Computed values

[r2SCAN with HSE06 band edges] CsTaB2O6 (Pmn2_1), F replacing O, 2a position with (x, y, z) = (0, 0.04, 0.38) (remark: further charges may be stable): unpaired electrons (charge +1) = 0.00, unpaired electrons (charge 0) = 1
[DFT-r2SCAN] La7Pd3 (P63mc), (0001) surface, ending in 3 La over 3 La and 3 Pd and, on the other side, ending in La over 3 Pd: mean surface energy = 0.89 J/m², mean tensile surface stress averaged over directions = 0.6 N/m
[r2SCAN with HSE06 band edges] In2AlN3 (Cmc2_1), Mg replacing In, in equilibrium with the host's decomposition products (remark: further charges may be stable): formation energy with Fermi level at valence band top (charge 0) = 1.77 eV, formation energy with Fermi level at valence band top (charge -1) = 2.19 eV
[r2SCAN+rVV10] Y2SnSe4 (C2/m), (20-1) surface, ending in Se over Y: tensile surface stress averaged over directions = 0.6 N/m
[DFT-r2SCAN] GeSi3 (P-4m2), (101) surface, ending in half a plane of Si over GeSi, from the bulk band edges: electron affinity = 4.68 eV
[r2SCAN+rVV10 with HSE06 band edges] CdBeTe2 (I-42d), Li replacing Cd, growth conditions most conducive to defect formation: formation energy with Fermi level at valence band top (charge 0) = 0.92 eV, formation energy with Fermi level at valence band top (charge -1) = 0.98 eV
[DFT-r2SCAN] Ba3Si6O9N4 (P3), (10-10)-oriented surface, Si termination above N, from the bulk band edges: electron affinity = 0.80 eV
[r2SCAN+rVV10] AgIn3As2Te2 (P-4m2), (0 0 1)-oriented surface, half a layer of Ag termination above Te: outer atoms move out from slab middle (Ag) = -1.45 Å